- Cu3Ir3S8 (R-3m), neutral S vacancy: r2SCAN meta-GGA vacancy-induced Δμ_tot 0.00 μB